* cubic Ag₄BiIn (F4̄3m): SevenNet-l3i5 (machine-learned potential) bulk modulus 62 GPa